{"formula": "cubic Al3Sc", "sg": "Pm-3m", "case": "tantalum atoms randomly occupying scandium lattice sites, 5.8 per 100 lattice sites, or 23% of the Sc sites", "xc": "DFT-PBEsol", "typical Ta–Ta nearest-neighbor distance [Å]": 4.13, "typical d_NN(Ta→Sc) [Å]": 4.00, "typical d_NN(Ta→Al) [Å]": 2.81, "typical Sc–Sc nearest-neighbor distance [Å]": 4.03, "typical d_NN(Sc→Al) [Å]": 2.85, "typical Al–Al nearest-neighbor distance [Å]": 2.84}